Computed values

formula	space group	case	functional	result
ordered In0.5Al0.5S	#140	neutral sulfur vacancy, simulation box of 32 atoms	DFT (PBEsol)	N(E) within ~0.4 eV of EF 0.103 states/eV per atom
D03 Fe3Ga	Fm-3m	Ni substituting for Ga, 25% Ni	optB88-vdW	N(E) within ~0.4 eV of EF 1.072 states/eV per atom; spin polarisation in the vicinity of the Fermi level -35.65 %; total magnetic moment per cell 26.2 μB; highest spin magnetic moment among all atomic sites 2.327 μB